DFT results

Compound & Symmetry & Functional & Result \\
\hline
Ba2NiO3F & P4/nmm & DFT-HSE06 & computed band gap 0.00 eV \\
Zr4GeC2Se & P-6m2 & r²SCAN+rVV10 & formation energy -1.19 eV/atom \\
Mg3Ga2O6 & R3m & DFT-HSE06 & formation energy -2.38 eV/atom \\
Sr2PbSnO & P4/mmm & DFT-PBEsol & formation energy -1.24 eV/atom \\